Compound & Space group & Case & Theory & Average bond length at the dopant site (2 nearest neighbors) [Å] & Change in cell volume per atom [%] \\
\hline
davemaoite (monocalcium silicate) & Pm-3m & S_O, site fraction 1/24 & HSE06 & 2.095 & 4.628 \\